Task: estimate the r2SCAN result for a freestanding 0.71-nm-thick (111)-oriented thin film of Al$_3$Sc (Pm$\bar{3}$m, no. 221) (3-atomic-layer slab, ordered O adsorption on the top side at a coverage of 3.5 × 10¹⁴ atoms/cm², conduction along [10$\bar{1}$] at 300 K) (remark: not checked against measurements; for the clean film: very sensitive to the Fermi level).
Answer: ballistic conductance relative to the clean film along the same crystal direction 1.32

Task: estimate the RPBE on rescaled r²SCAN geometries result for a freestanding 0.68-nm-thick (112)-oriented thin film of NbAs (I4$_1$md, no. 109) (6 atomic planes, asymmetric terminations, Nb-terminated upper surface with an ordered array of 3.2 F adatoms per nm², 300 K, current parallel to [1$\bar{1}$0]) (remark: not checked against measurements; functionals differ widely on its moments; very sensitive to the Fermi level; for the clean film: very sensitive to the Fermi level).
Answer: ballistic conductance relative to the clean film along the same crystal direction 1.49

Q: What does r2SCAN give for a free-standing 1.07 nm thick (001) film of TiSi2 (Fddd) (with a the shortest axis and c the longest, 5 atomic layers, with 5.1 Cl atoms/nm² adsorbed in an ordered layer on the top face, 300 K, current along [100]) (remark: not checked against measurements; for the clean film: magnetic here, unlike the bulk, perhaps spuriously; for the clean film: functionals differ widely on its moments)?
A: The ballistic conductance relative to the clean film along the same crystal direction is 0.888.

Task: estimate the r2SCAN result for a freestanding 0.59-nm-thick (001)-oriented thin film of TaAs (I4$_1$md, no. 109) (asymmetric slab of 4 atomic layers, ordered F adlayer (8.4 atoms/nm²) on the Ta-terminated top surface, 300 K, transport along the higher-conductivity in-plane <100> direction) (remark: not checked against measurements; for the clean film: magnetic here, unlike the bulk, perhaps spuriously).
Answer: ballistic conductance relative to the clean film along the same crystal direction 1.01